Calculated properties

tetragonal CaPb4S5 in I4/m, No. 87, antimony at the lead position (SbPb), 1 out of 12; vdW-DF2; substitution energy E_sub 1.80 eV
tetragonal LaPdCuSn2 in P4/nmm, No. 129, (100) surface plane, d_slab = 4.5 Å; r²SCAN; surface energy 1.00 J m⁻²